BaSr<sub>4</sub>Co<sub>2</sub>N<sub>4</sub> (space group P4/ncc, No. 130); r²SCAN; volume 21.8 Å³ per atom